First-principles data

We ran PBEsol on Pb substituting for Al (site 1 of 5) in InAl5AsSb5 (space group P3m1) (1 in 20) (remark: doubtful: the moment doesn't fit the electron count, so bands are partly filled on this k-mesh) and found that its net spin moment of the cell is 0.555 μB and its largest spin moment on one atom is 0.063 μB. We ran r²SCAN on tetragonal Fe₂Ba₂OSe₂F₂ (space group I4/mmm) and found that its density of states within about 0.2 eV of the Fermi level is 0.235 states/eV per atom, its spin polarisation near the Fermi level is -99.98 % and its largest spin moment on one atom is 3.468 μB. We ran HSE06 on neutral interstitial Cu in monoclinic BeP₂ (space group P2₁/c) (Be-rich limit, 24-atom supercell) and found that its formation energy is 1.81 eV. When a neutral Se self-interstitial in triclinic Zn₇CdSeTe₇ (space group P1) (32-site supercell) is calculated with r²SCAN, the largest shift of a host atom is 1.309 Å. When Si3C (space group Cmcm) is calculated with MS-PBEl, the density of states within about 0.2 eV of the Fermi level is 0.074 states/eV per atom. When a (11-20)-oriented surface of rhombohedral AlGaIrCa (space group R3m) (12.8 Å thin film) is calculated with PBEsol, the work function is 4.10 eV. When a (010)-oriented surface of monoclinic Mn₂ScYCSi₂ (space group Cm) (5.5 Å thin film) is calculated with HSE06, the work function is 3.83 eV. We ran PBEsol on a (100)-oriented surface of tetragonal Ir₃VTi₄ (space group I4/mmm) (10.8 Å thin film) and found that its net magnetic moment is 0.15 μB per atom.